Simulation summary

At the DFT (r2SCAN) level, trigonal Al2 Cu1 Ni3 Ti2 (#156) shows a plasma frequency of 3.04 eV, a rms Fermi velocity of 3.60 ×10⁵ m/s, a resistivity times mean free path of 20.0 ×10⁻¹⁶ Ω m², a lowest plasma frequency of 1.74 eV, a highest plasma frequency of 3.51 eV and a resistivity times mean free path along best axis of 15.2 ×10⁻¹⁶ Ω m².
According to DFT (r2SCAN), tetragonal La4 P1 Pd12 (#107) has a plasma frequency of 3.01 eV, a rms Fermi velocity of 5.41 ×10⁵ m/s, a resistivity times mean free path of 30.4 ×10⁻¹⁶ Ω m², a lowest plasma frequency of 2.99 eV, a highest plasma frequency of 3.02 eV and a resistivity times mean free path along best axis of 30.1 ×10⁻¹⁶ Ω m².